gas-phase dissociative electron attachment e⁻ + RhCp(PF3) → Rh(PF3) + Cp⁻ | PBE0-D3(BJ)//ωB97X-D3(BJ) (remark: not checked against measurements; a ground state's spin is unsure) | thermochemical onset at 0 K 1.11 eV
the gas-phase ion-pair formation e⁻ + ZrCl4(thf) → ZrCl3(thf)⁺ + Cl⁻ + e⁻, thf: tetrahydrofuran | ωB97M-V//ωB97X-D3(BJ) (remark: not checked against measurements) | thermochemical onset at 0 K 6.93 eV
W(CO)4(PH3)⁻ + CO channel of dissociative attachment to W(CO)5(PH3) in the gas phase | PBE0-D3(BJ)//ωB97X-D3(BJ) (remark: not checked against measurements) | thermochemical onset at 0 K 0.26 eV
the gas-phase dissociative electron attachment e⁻ + Hf(NH2) → Hf + NH2⁻ | B2GP-PLYP-D3(BJ)//ωB97X-D3(BJ) (remark: not checked against measurements; an atom's spin-orbit lowering may be too small) | thermochemical onset at 0 K 3.78 eV
dissociative electron capture by gaseous SnClBr3 to give SnBr3⁻ and atomic chlorine | PBE0-D3(BJ)//ωB97X-D3(BJ) (remark: not checked against measurements) | thermochemical onset at 0 K -0.51 eV
the gas-phase dissociative electron attachment e⁻ + RhFCl → RhCl + F⁻ | PBE0-D3(BJ)//ωB97X-D3(BJ) (remark: not checked against measurements) | thermochemical onset at 0 K 0.73 eV
gas-phase electron-impact dissociative ionization IrHCl3 + e⁻ → H⁺ + IrCl3 + 2e⁻ | PBE0-D3(BJ)//ωB97X-D3(BJ) (remark: not checked against measurements) | thermochemical onset at 0 K 16.23 eV
e + CuO2 → O + CuO+ + 2e (dissociative ionization, gas phase) | r2SCAN-D4//ωB97X-D3(BJ) (remark: not checked against measurements; the double hybrid and the other functionals disagree; a ground state's spin is unsure) | thermochemical onset at 0 K 12.68 eV
the gas-phase dissociative electron attachment e⁻ + ReF6 → ReF5 + F⁻ | PBE0-D3(BJ)//ωB97X-D3(BJ) (remark: not checked against measurements) | thermochemical onset at 0 K 0.69 eV
gas-phase dissociative ionization e⁻ + HfCl(OMe)2 → HfCl(OMe)⁺ + OCH3 + 2 e⁻ | r2SCAN-D4//ωB97X-D3(BJ) (remark: not checked against measurements) | thermochemical onset at 0 K 11.76 eV
dissociative electron attachment to gas-phase C2H5I forming CH3⁻ and CH2I, parent molecule: iodoethane | CCSD(T)//ωB97X-D3(BJ) (remark: not checked against measurements) | thermochemical onset at 0 K 3.72 eV
gas-phase dissociative electron attachment e⁻ + BMe2(OSiMe3) → BMe2 + OSiMe3⁻ | r2SCAN-D4//ωB97X-D3(BJ) (remark: not checked against measurements) | thermochemical onset at 0 K 3.30 eV
gas-phase dissociative ionization e⁻ + Hf(vinyl)Cl3 → Hf(vinyl)Cl2⁺ + Cl + 2 e⁻ | PBE0-D3(BJ)//ωB97X-D3(BJ) (remark: not checked against measurements) | thermochemical onset at 0 K 12.12 eV
the gas-phase dissociative ionization e⁻ + WCl(OH) → WCl⁺ + OH + 2 e⁻ | B2GP-PLYP-D3(BJ)//ωB97X-D3(BJ) (remark: not checked against measurements; a ground state's spin is unsure) | thermochemical onset at 0 K 13.11 eV
electron ionization of gaseous Mg(SH)2 with neutral loss of Mg(SH) to leave SH⁺ and 2 free electrons | r2SCAN-D4//ωB97X-D3(BJ) (remark: not checked against measurements) | thermochemical onset at 0 K 13.82 eV
gas-phase dissociative ionization e⁻ + MoCl2(PMe3) → MoCl2 + PMe3⁺ + 2 e⁻ | ωB97M-V//ωB97X-D3(BJ) (remark: not checked against measurements) | thermochemical onset at 0 K 9.57 eV